Calculations on Be-doped GaAlAs₂ (P-4m2, 6.25% of Al sites substituted, 6.8×10²⁰ cm⁻³) (periodically doped ordered alloy, neutral impurities, r2SCAN cell parameters from before doping, excluding SOC) with r²SCAN (remark: not checked against measurements) yield a valence-band shift ΔEv relative to the undoped crystal, aligned at the host cores of 0.074 eV, a spectral weight retained by the valence band edge of 99 %, a Be share of the VB edge of 0.7 %, a host-core-aligned shift of the conduction band minimum (CBM) with doping of 0.040 eV, a conduction-band-edge spectral weight after doping of 100 % and a Be-projected weight of the conduction-band edge of 0.3 %.

Calculations on a nearest-neighbor Mg_Si–Fᵢ pair in 4H-carborundum [P6₃mc] (4H polytype, charge -1, C1 but nearly Cs symmetry, local vibrational mode: the 6th highest of 6 found about its light atoms, in a phonon gap) with r²SCAN (remark: its lab check passed, but had no case like this; the structure changed as it relaxed; further local modes may be missing) yield a harm. freq. of 651 cm-1, a harmonic vibrational wavenumber after ²⁴Mg → ²⁶Mg substitution of the defect Mg atom of 645 cm-1 and a harmonic frequency with ¹³C replacing one ¹²C atom 1.43 Å from the defect's F of 645 cm-1.

Calculations on one impact of a neutral 5 eV H atom on bare amorphous InGaZnO4 (incident along the normal, on a line that passes 0.86 Å from O 2.0 Å below the top and 1.02 Å from Zn 2.0 Å below the top, slab at 0 K, at the moment of the greatest force on the projectile) with r²SCAN (remark: not checked against measurements; one trajectory, not a mean; a learned potential made the glass) yield a potential energy V (zero for the slab at rest with the projectile far away) of 4.36 eV.

With r2SCAN+rVV10, we obtain for Ga-doped rocksalt ZnO with Ga on 4.17% of cation sites and charge-compensating cation vacancies on 2.08% (zero pressure, one Zn₄₅Ga₂O₄₈ SQS) a V/N_cation of 19.18 Å³.

With CCSD(T)//ωB97X-D3(BJ), we obtain for the gas-phase dissociation Sb(tBu)Cl2 → SbCl2 + tBu (remark: not checked against measurements) a BDE at 0 K of 2.32 eV.

Calculations on an O atom (bonded to 2 In and 2 Ga; 2.69 Å from the defect) at an O vacancy (charge 0; the missing O was bonded to 2 Ga and 1 Zn; nearest metals Ga at 1.6 Å, Zn at 1.7 Å, Ga at 2.2 Å, Ga at 2.6 Å and In at 3.3 Å) in amorphous In-Ga-Zn oxide (In:Ga:Zn = 1:4:1) with HSE06 on r2SCAN geometries (remark: such values missed their lab check; a learned potential made the glass) yield a ¹⁷O quadrupole coupling constant (C_Q) of 2.67 MHz.

Calculations on an O atom (in CHMnO2; bonded to C and Mn) of the adsorbed product of the step O-Mn(EtCp)* + HCOOH → O-Mn(O2CH)* + EtCpH (earlier: Mn(EtCp)2 binds at O-H and loses EtCp as EtCpH) on α-cristobalite SiO₂(101) with 4.9 Q³ silanols/nm² (adsorbate coverage of 0.61 per nm²) with r2SCAN on r2SCAN+rVV10 geometries (remark: the product may have lower forms) yield a net Bader charge of the oxygen atom in the ground state of -1.28 e, a Bader charge of O with the core hole (hole charge included) of -0.73 e and a number of electrons gained by the adsorbate on core-hole formation from Bader analysis, which overestimates the charge transfer of 0.17.

With PW6B95-D3(BJ)//ωB97X-D3(BJ), we obtain for the product complex of the gas-phase protolysis Nb((CH3)3CN)(N(CH3)2)3 + H2O2 → Nb((CH3)3CN)(N(CH3)2)2(OOH) + HN(CH3)2 (multiplicity: singlet) (remark: not checked against measurements) a ΔH(298 K) relative to separated reactants of -121.8 kJ mol⁻¹.

Calculations on H₂O adsorbed on Mo(321) already carrying 6.3 Br adatoms per square nanometre (slab area 1.11 × 10⁻¹⁴ cm² per cell) with RPBE//rev-vdW-DF2 (remark: the same calculation in rev-vdW-DF2 missed its lab check on clean surfaces) yield an adsorption energy ΔE_ads (exothermic negative) of -0.06 eV and a weakening of adsorption relative to the clean surface (positive if weaker) of 0.41 eV.

Calculations on the etch step (*Ge)GeF3 + HF(g) → *GeH + GeF4(g) (HF breaking the last Ge-Ge back bond; once the site has reacted with 2 F2) on Si0.5Ge0.5(100)-(2×1), with one F on each dimer atom (1.22 nm² cell) with RPBE//r2SCAN+rVV10 (remark: not checked against measurements; one random arrangement of the alloy) yield an adsorption energy of the reactant in the initial state, negative when bound of -0.02 eV, a reaction energy from the separated reactants to the separated products of -0.38 eV, a ΔE_rxn (separated reactants → adsorbed products, before desorption) of 0.01 eV and an E_des(product) of -0.39 eV.

Calculations on Hf on Y's site next to Hf on Y's site in cubic Y2O3 [Ia-3] (charge -1, spin 1/2, on the Y site with 6 O at a mean 2.28 Å and the Y site with 6 O at a mean 2.28 Å, about C1 symmetry, nucleus: Y with 6 O at 2.22 to 2.40 Å, 3.8 Å from the atom with the most spin) with PBEsol on HSE06 geometries (remark: hardly checked against measurements for such a metal; the orbital term is left out, and may be large; the isotropic part lacks core polarization) yield an A_iso(⁸⁹Y) of -27.7 MHz and an anisotropic ⁸⁹Y hyperfine parameter b (A∥ = a + 2b) of -2.85 MHz.

With DD-r2SCAN, we obtain for a nearest-neighbor Zr_Ga–V_Ga pair in beta-gallium sesquioxide (Ga sites with 4 O ligands, mean bond length 1.84 Å, and 4 O ligands, mean bond length 1.84 Å, net spin moment 1 μB when the charge is -1 and 0 μB when it is -2, metastable geometry at charge -1) (remark: it has rearranged away from the named sites; one charge is never the lowest (negative U); the host also self-traps holes; such values missed their lab check) a vertical emission energy for recombination of a valence band hole with the defect in charge state -2 of 0.93 eV and a Franck-Condon photoionization energy for hole release from charge -1 of 3.76 eV.

With HSE06 ΔSCF on r2SCAN+rVV10 geometries, we obtain for a Hf atom (bonded to 3 N and 5 C, and to 2 O of the surface) of intact adsorbed HfCp(NMe2)3 on bare monoclinic HfO2(001) (coverage 0.95 per nm²) (remark: not checked against measurements; the surface is metastable, as it has a lower form; partly dissociated, with a bond stretched by over 18%; a bond of the surface opens; less sure for a transition metal in a compound) a ΔBE(Hf 4f7/2) relative to Hf bonded to 3 N and 5 C in HfCp(NMe2)3(g) of 0.91 eV.

Calculations on cyclo[C(CH3)(SiCl)CHCHCHCH] adsorbed on Si-terminated HfSi(210) (axes b < c < a) with rev-vdW-DF2 (remark: this method missed its lab check; some starts fell apart, so it may be short-lived) yield a formation energy with CH₄(g), SiH₄(g), HCl(g) and H₂(g) as reference species of 3.87 eV.

Calculations on interstitial Zn in Mg3CdTe4 [P-43m] (an ordered alloy) with HSE yield a distance between Zn and its nearest neighbor Te in the +2 charge state of 2.70 Å and a distance between Zn and its nearest neighbor Mg in the 0 charge state of 2.81 Å.

Calculations on an In atom (bonded to 5 O; 2.59 Å from the defect) at an O vacancy holding one H (charge +1; as H on metal; the missing O was bonded to 1 In and 2 Ga; nearest metals Ga at 1.7 Å, Ga at 1.8 Å, In at 2.6 Å, Ga at 3.3 Å and In at 3.7 Å) in non-crystalline In-Ga oxide of metal composition In:Ga = 1:5 with r²SCAN (remark: such values missed their lab check, which had only other elements; a learned potential made the glass) yield a C_Q(¹¹⁵In) of -271 MHz and an electric field gradient asymmetry parameter of 0.73.